First-principles data

SrGe2P2 (R-3m) (temperature: 300 K) was studied in r²SCAN+rVV10, where its frequency at which the normalised accumulated lattice thermal conductivity reaches 50% equals 74 1/cm and its frequency at which the normalised accumulated lattice thermal conductivity reaches 90% equals 122 1/cm.

Ca3SiO (Pm-3m) was studied in HSE06 with spin–orbit coupling, where its σ/τ at zero doping and T = 300 K equals 0.00026 ×10¹⁸ per Ω m s, its σ/τ at zero doping and T = 600 K equals 0.064 ×10¹⁸ per Ω m s and its σ/τ at zero doping and T = 900 K equals 0.52 ×10¹⁸ per Ω m s.

AgIrTeO6 (P-31c) (temperature: 600 K) was studied in r²SCAN, where its κ_lat equals 2.8 W m-1 K-1, its isotopically pure lattice thermal conductivity equals 2.8 W m-1 K-1, its lattice thermal conductivity κL for 100 nm grains equals 2.3 W m-1 K-1, its phonon thermal diffusivity equals 0.95 mm²/s, its constant-volume heat capacity equals 2.99 MJ/(m³ K) and its anharmonic phonon linewidth as a percentage of phonon frequency (weighted by heat capacity) equals 4.3.

Within r²SCAN+U, orthorhombic FeAlO3 (temperature: 300 K) is found to have a frequency at which the normalised accumulated lattice thermal conductivity reaches 50% of 81 1/cm and a frequency at which the normalised accumulated lattice thermal conductivity reaches 90% of 194 1/cm.

Within r²SCAN and r²SCAN+rVV10, Ag2Al2Te3Se (C2) (remark: signs depend on the cell's orientation) is found to have an ionic Pockels coefficient r43 of -0.62 pm/V, an ionic Pockels coefficient r32 of -0.59 pm/V, an ionic Pockels coefficient r63 of -0.54 pm/V, an ionic Pockels coefficient r12 of 0.54 pm/V, an ionic Pockels coefficient r52 of -0.37 pm/V and an ionic Pockels coefficient r61 of 0.38 pm/V.

Within r²SCAN+U, ZnV2O4 (I41/a) is found to have an elastic compliance sum S11 + S12 at 0 K of 4.22 1/TPa, an elastic compliance constant s13 at T = 0 K of -2.37 1/TPa and an elastic compliance constant s33 at T = 0 K of 6.52 1/TPa.

Within r²SCAN, InAl3(BO3)4 (R32) (temperature: 600 K) is found to have a single-grain lattice thermal conductivity κl (a axis, 100 nm grain) of 4.4 W m-1 K-1, an intragrain lattice thermal conductivity along b for a grain size of 100 nm of 4.4 W m-1 K-1 and a phonon thermal conductivity in the c direction inside one 100 nm grain of 4.6 W m-1 K-1.

Y3AuO6 (P-1) was studied in r²SCAN, where its per-axis rms displacement of Y atoms from equilibrium at 298 K equals 0.070 angstrom, its per-axis rms displacement of Au atoms from equilibrium at 298 K equals 0.060 angstrom and its per-axis rms displacement of O atoms from equilibrium at 298 K equals 0.079 angstrom.

Li3LaY2Se6 (C2/m) was studied in r²SCAN, where its lithium phonon band centre equals 171 1/cm, its lanthanum phonon band centre equals 111 1/cm, its yttrium phonon band centre equals 140 1/cm and its selenium phonon band centre equals 128 1/cm.

Hole transport in TlIn3F10 (Pmma) was studied in HSE06 with spin–orbit coupling, where its peak relaxation-time-normalized power factor at room temperature equals 10 ×10¹⁰ W/(m K² s), its peak relaxation-time-normalized power factor at 600 K equals 15 ×10¹⁰ W/(m K² s) and its peak relaxation-time-normalized power factor at 900 K equals 18 ×10¹⁰ W/(m K² s).

Heusler Cu2MnIn was studied in r²SCAN, where its per-axis rms displacement of Cu atoms from equilibrium at 298 K equals 0.121 angstrom, its per-axis rms displacement of Mn atoms from equilibrium at 298 K equals 0.094 angstrom and its per-axis rms displacement of In atoms from equilibrium at 298 K equals 0.103 angstrom.

GdLu7O12 (I212121) was studied in r²SCAN, where its vibrational contribution to the free energy at 50 K equals 57 meV atom⁻¹, its vibrational contribution to the free energy at 100 K equals 55 meV atom⁻¹, its vibrational contribution to the free energy at 200 K equals 44 meV atom⁻¹, its vibrational contribution to the free energy at 298 K equals 25 meV atom⁻¹, its vibrational contribution to the free energy at 600 K equals -71 meV atom⁻¹ and its vibrational contribution to the free energy at 1000 K equals -255 meV atom⁻¹.

GaAl3N4 (P-43m) was studied in r²SCAN (remark: without LO-TO splitting), where its highest optical phonon frequency at Γ equals 724 1/cm.

BaMg3TiN4 (Cm) (at 600 K) was studied in r²SCAN, where its κph ∥ a equals 3.5 W m-1 K-1, its lattice contribution to the b-axis thermal conductivity equals 5.8 W m-1 K-1 and its c-axis phonon thermal conductivity kph equals 3.4 W m-1 K-1.

AgCoPdO4 (Imma) (temperature: 300 K) was studied in r²SCAN+U, where its frequency at which the normalised accumulated lattice thermal conductivity reaches 50% equals 68 1/cm and its frequency at which the normalised accumulated lattice thermal conductivity reaches 90% equals 307 1/cm.

Negative charge carriers (e⁻) in CaCuP (P63/mmc) was studied in r²SCAN with spin–orbit coupling (remark: The undoped crystal's own electrons and holes change the coefficient by 10 μV/K or more up to 10²⁰ per cm³ at 300 K, up to 10²¹ at 600 K and up to 10²¹ at 900 K, and the second set's often at heavier doping and lower temperature too. Those values, of which some even have their sign reversed, hang on the overlap, and on giving electrons and holes the same relaxation time. r2SCAN can close a real gap. HSE06 gives these bands a gap of 0.40 eV), where its Seebeck coefficient at 900 K and a carrier concentration of 1e+18 cm⁻³ equals 23 μV K⁻¹, its Seebeck coefficient at 900 K and a carrier concentration of 1e+19 cm⁻³ equals 20 μV K⁻¹, its Seebeck coefficient at 900 K and a carrier concentration of 1e+20 cm⁻³ equals -17 μV K⁻¹ and its Seebeck coefficient at 900 K and a carrier concentration of 1e+21 cm⁻³ equals -148 μV K⁻¹.